First-principles data

Within LAK, AlB3N2P2 (R3m) (under 3 GPa pressure) is found to have an electron effective mass m* of 0.43 m₀.
KLaZr2O6 (P4/mmm) was studied in vdW-DF, where its electron effective mass m* equals 0.60 m₀.
Within TASK, Zn4Te2SSe (Amm2) (under 2 GPa pressure) is found to have an electron effective mass m* of 0.22 m₀.
Within DFT (PBE), LaLuSc2O6 (I-42m) is found to have an electron effective mass m* of 1.39 m₀.
BaO (P4/nmm) was studied in GLLB-SC, where its electron effective mass m* equals 0.73 m₀. Measurements on BaO (phase not stated) find an electron mass of 0.59 m_e (600 K, Hall mobility).
Within DFT (PBE), a nanosheet of WMoSe4 (+2% equibiaxial in-plane strain) is found to have an electron effective mass m* of 0.39 m₀.
Within MS2, Sc2InN3 (P-3m1) is found to have an electron effective mass m* of 0.52 m₀.
AgSbTi2O6 (R3) was studied in DFT (PBE), where its electron effective mass m* equals 1.31 m₀.
Mg2Cd4Se3Te3 (P3m1) (-1.6% uniaxial strain along [11-20]) was studied in r2SCAN meta-GGA (remark: doubtful: the differences between the cells may be largely numerical noise or rounding), where its electron effective mass m* equals 0.15 m₀.
Cd6S5Te (P3m1) was studied in LAK, where its electron effective mass m* equals 0.15 m₀.
NaScTi2O6 (P4/mmm) was studied in DFT (PBEsol) (remark: doubtful), where its electron effective mass m* equals 0.55 m₀.
HfGeSi2O8 (Imm2) (under 20 GPa pressure) was studied in DFT (PBEsol), where its electron effective mass m* equals 0.49 m₀.
SnPSe3 (C2/m) was studied in optB88-vdW, where its electron effective mass m* equals 0.20 m₀.
InGaAlP3 (Cm) ((100) in-plane biaxial strain of -1.6%) was studied in rev-vdW-DF2, where its electron effective mass m* equals 0.35 m₀.
ZrTi2GeO8 (P2) (uniaxial [010] strain of +3%) was studied in DFT (PBEsol), where its electron effective mass m* equals 1.03 m₀.
Within DFT (PBEsol), Pb2HfSnO6 (P4/mmm) is found to have an electron effective mass m* of 0.28 m₀.